Simulation summary

Crystal  Symmetry  Method  Result
C6H9Cl3O3  #4  r²SCAN+rVV10 shifted to the HSE06 gap  589 nm refractive index for polarization 50° off the c-axis 1.55; b-axis refractive index at 589 nm 1.65; RI at 589 nm (vibration direction 30° from a) 1.66
C13H8N4S4  #15  r²SCAN+rVV10 shifted to the HSE06 gap  b-axis refractive index at 589 nm 1.67; 589 nm refractive index for polarization 41° off the c-axis 2.13; RI at 589 nm (vibration direction 47° from a) 2.28
SnO2Se2Cl8  #15  r²SCAN+rVV10 shifted to the HSE06 gap  RI at 589 nm (vibration direction 19° from a) 1.87; 589 nm refractive index for polarization 23° off the c-axis 1.99; b-axis refractive index at 589 nm 2.01
C26H36Br2N4O6  #2  r²SCAN+rVV10 shifted to the HSE06 gap  589 nm refractive index for polarization 35° off the c-axis 1.54; RI at 589 nm (vibration direction 45° from a) 1.77; refractive index at 589 nm in a direction 26° from the b axis 1.92
potassium zinc phosphate  #33  r²SCAN shifted to the HSE06 gap  refractive index along the a axis at 589 nm 1.57; b-axis refractive index at 589 nm 1.58; refractive index n in the crystallographic c direction at λ = 589 nm 1.59
K4Na2TeO6  #14  r²SCAN shifted to the HSE06 gap  refractive index at 589 nm approximately along c* 1.70; b-axis refractive index at 589 nm 1.71; RI at 589 nm (vibration direction 4° from a) 1.72
C16H13ClOS  #9  r²SCAN+rVV10 shifted to the HSE06 gap  b-axis refractive index at 589 nm 1.63; 589 nm refractive index for polarization 16° off the c-axis 1.95; RI at 589 nm (vibration direction 15° from a) 2.79
LaBi3O4Br4  #38  r²SCAN shifted to the HSE06 gap+SOC  refractive index along the a axis at 589 nm 2.62; b-axis refractive index at 589 nm 2.61; refractive index n in the crystallographic c direction at λ = 589 nm 2.39
Ag3TcBr7  Cm  r²SCAN+rVV10 shifted to the HSE06 gap  589 nm refractive index for polarization 33° off the c-axis 2.78; RI at 589 nm (vibration direction 46° from a) 3.05; b-axis refractive index at 589 nm 3.28
OsPS  P21/c  r²SCAN shifted to the HSE06 gap  RI at 589 nm (vibration direction 7° from a) 4.11; refractive index at 589 nm approximately along c* 4.53; b-axis refractive index at 589 nm 5.06
YAuS2  #194  r²SCAN+rVV10 shifted to the HSE06 gap  refractive index for 589 nm light polarised normal to the c axis 2.35; refractive index n in the crystallographic c direction at λ = 589 nm 2.71
Ag3Br2F  #36  r²SCAN shifted to the HSE06 gap  refractive index along the a axis at 589 nm 2.27; b-axis refractive index at 589 nm 2.24; refractive index n in the crystallographic c direction at λ = 589 nm 2.23